an As dangling bond (backed by one Al, one Ga and one In) near the interface of Al$_2$O$_3$ on As-terminated In$_{0.5}$Ga$_{0.5}$As(001) (1.1 Å into the In0.5Ga0.5As from interface 1, the upper As-terminated (001) face of In0.5Ga0.5As against Al2O3, total charge 0, reaction: As-H + H2O → As-OH + H2) was studied in HISS (remark: one path at one site in one model; an end point may not be fully relaxed; may include a change elsewhere in the stack; the path dips below its end; not checked against measurements), where its relative energy of the final state (zero = neutral passivated site alone + H$_2$O gas) equals 1.47 eV.
a Si dangling bond with three Si back-bonds in the near-interface region of Si(001) covered by HfO$_2$ (0.6 Å into the Si from interface 1, the upper (001) face of Si against HfO2, total charge 0, reaction: Si-F + H2O → Si-OH + HF) was studied in r2SCAN+rVV10 (remark: one path at one site in one model; the bonds that change differ from those named; an end point may not be fully relaxed; the path dips below its end; not checked against measurements), where its relative energy of the final state (zero = neutral passivated site alone + H$_2$O gas) equals 0.02 eV.
Within HISS, an interfacial Ge dangling bond (Si₂Ge back-bonds) at SiO$_2$ on unstrained Si$_{0.5}$Ge$_{0.5}$(001) (0.5 Å into the Si0.5Ge0.5 from interface 2, total charge 0, reaction: Ge-H + H2O → Ge-OH + H2) (remark: one path at one site in one model; the products have a lower arrangement; not checked against measurements) is found to have a relative energy of the final state (zero = neutral passivated site alone + H$_2$O gas) of 1.07 eV.